Ag_Al at the Σ3 (111)[1-10] STGB in CsCl-type RhAl, one solute atom per 0.61 nm² by RPBE (remark: not checked against measurements) → lowest segregation energy, referenced to a substitutional site in bulk RhAl (negative values favour segregation) -0.44 eV